First-principles data

formula & case & functional & remark & DH_298 (bond dissociation enthalpy) [kJ mol⁻¹] & reaction entropy ΔS$_{r}$ (298 K, 1 bar) [J/(mol K)] \\
\hline
the gas-phase reaction Ir(hfac)(cod) → Ir(hfac) + cod & cod: 1,5-cyclooctadiene, hfac: hexafluoroacetylacetonato & PBE0-D3(BJ) & not checked against measurements & 494.7 & 214 \\